Computed values

According to optB88-vdW, As substituting for Se (As_{Se}) (next to 3 Ti) in Pt1 Se4 Ti1 in P-3m1, No. 164 (dopant: As, 6.25%) has a DOS within ~0.4 eV of EF of 0.251 states/eV per atom.